Simulation summary

We ran PBEsol+D3 on Cu4Si2S4TeSe (Cm) and found that its formation energy is -0.41 eV/atom.
We ran Stillinger-Weber (force field) on ordered Cd₀.₅Zn₀.₅S₀.₂₅Te₀.₅Se₀.₂₅ (Pm) and found that its shear modulus (Hill average) is 28.34 GPa, its Young's modulus (Hill average) is 73.71 GPa, its highest zone-centre vibration of the computed cell is 400.2 cm⁻¹, its energy of mixing from Cd2Zn2STe3 and Cd2Zn2SSe3 in the Amm2 structure is 17.05 meV/atom, its Poisson's ratio (Hill average) is 0.300 and its longitudinal speed of sound in a polycrystal is 4.252 km/s.
When In3AlP3As (Amm2) (+1.2% biaxial strain in the (010) plane) is calculated with DFT-LDA, the theoretical smallest direct gap is 0.482 eV.
When stannite Cu2HgSnSe4 (I-42m) (+1% uniaxial strain along [110]) is calculated with r²SCAN, the lattice constant a is 5.894 Å, the lattice constant c is 11.40 Å, the density is 6.390 g/cm³, the mean distance to the nearest neighbour is 2.475 Å, the shortest distance from Hg to its first shell of neighbours is 2.688 Å and the longest distance from Hg to its first shell of neighbours is 2.690 Å. Measurements on unstrained Cu2HgSnSe4 (tetragonal, I-42m) find a = 5.829, c = 11.418 Å (XRD) and a density of 6.47 g/cm³.
We ran GGA-PBEsol on InGa₂P₂As (Cm) and found that its volume is 22.6 Å³/atom.
When MoRu₃ (P6₃/mmc) is calculated with optB86b-vdW, the density of states within about 0.2 eV of the Fermi level is 1.008 states/eV per atom.
We ran HSE on V₅Pt (Cmmm) and found that its elastic Debye temperature is 437.7 K.
We ran EAM (force field) on FeNiPd₇ (Fmm2) and found that its volume is 14.1 Å³/atom.
We ran GGA-PBEsol on CuPd3 (I4/mmm) and found that its lowest optical phonon at the zone centre (negative if imaginary) is 129.3 cm⁻¹.
We ran r²SCAN on InAl₆Sb₃As₄ (C2/m) (at 2 GPa) and found that its theoretical band gap is 0.00 eV.
We ran PET-OMat-S+D3(BJ) (machine-learned potential) on CdGePBi (I212121) and found that its bulk modulus is 48 GPa.
When MgMn2O3 (Immm) (on the lattice of MgCu2O3) is calculated with HSE (remark: doubtful), the theoretical band gap is 1.63 eV.
When Ti₆ZnSi (Pm3̄) is calculated with HSEsol, the bulk modulus is 138 GPa.
When GaBr (C2/m) (on the lattice of GaCl) is calculated with DFT-LDA (remark: doubtful: differences from other cells or methods may come from unequal k-meshes, smearings or other settings; without LO-TO splitting), the highest zone-center phonon frequency is 339 cm-1.
We ran EAM (force field) on Ti2CuAl3 (R-3m) (+2.25% biaxial strain in the (11-20) plane, other dimensions held) (remark: doubtful: it relaxed to a cell whose proportions differ from the given one's by over 8%) and found that its energy relative to the unstrained cell is 5.822 meV/atom and its mean in-plane stress, positive in tension is 2.605 GPa.
We ran r²SCAN on AlBN₂ (R3m) (-1.5% uniaxial strain along [0001]) and found that its lowest optical phonon at the zone centre (negative if imaginary) is 167.2 cm⁻¹, its mean lattice thermal conductivity at 300 K is 32.44 W/(m K), its lattice thermal conductivity across the c axis at 300 K is 32.41 W/(m K) and its mean lattice thermal conductivity at 300 K with a single isotope of each element is 32.96 W/(m K).
When K₂PdO₂ (Cmc2₁) is calculated with r²SCAN, the lattice constant a is 3.134 Å, the lattice constant b is 11.04 Å, the lattice constant c is 9.541 Å, the density is 4.358 g/cm³ and the mean distance to the nearest neighbour is 2.284 Å. When K2PdO2 (Immm) is measured, the density is 4.436 g/cm³ (X-ray density, X-ray diffraction).
When CsLiCdTe₂ (I4̄m2) is calculated with LAK, the hole mass (harmonic mean over directions) is 0.615 m_e.
We ran SevenNet-0 (machine-learned potential) on VCrNi₈ (P4/m) (+1.2% biaxial strain in the (001) plane) and found that its lowest optical phonon at the zone centre (negative if imaginary) is 130.5 cm⁻¹.
When ordered Ta₀.₇₅Nb₀.₂₅AsSe (Pm) is calculated with MACE-MPA-0 (machine-learned potential) (remark: doubtful: it relaxed to a cell whose proportions differ from the given one's by over 8%), the volume is 19.2 Å³/atom.
When L21 MnPd₂In (+1.5% biaxial strain in the (001) plane) is calculated with HSE (remark: without LO-TO splitting), the highest zone-center phonon frequency is 185 cm-1.
We ran GGA-PBEsol on RbCrSe₂ (R3m) and found that its volume is 25.7 Å³/atom.
When K₂ThPbSeS₃ (Pm) is calculated with r2SCANh+SOC, the volume is 29.4 Å³/atom.
When SrCa3S4 (R-3m) is calculated with mTASK, the hole mass (harmonic mean over directions) is 0.629 m_e.